We ran transition-state theory on ωB97M-V//r²SCAN+rVV10 on methoxo(methyl)bis(methylcyclopentadienyl)hafnium adsorbed on a full inhibitor layer of butylphosphonic acid (bound by BuPO3H2 + OH* → PC4H10O3* + H2O; 3.4 per nm²) on a-SiO2 slab with 4.1 surface OH per nm² (1.45 nm² cell) (remark: not checked against measurements; one patch of a glass that a learned potential made; the slab has a lower form; with estimated vibrations) and found that its molecular desorption activation energy from the local Arrhenius slope at 250 °C is 0.94 eV, its common logarithm of k_des in s⁻¹ for the molecularly adsorbed species leaving intact at 150 °C is 7.6, its common logarithm of k_des in s⁻¹ for the molecularly adsorbed species leaving intact at 250 °C is 9.7 and its common logarithm of k_des in s⁻¹ for the molecularly adsorbed species leaving intact at 350 °C is 11.2.